Compound; Space group; Theory; Average DOS within approximately ±0.2 eV of the Fermi level [states/eV per atom]
Hg2AsI; R3m; revPBE; 0.080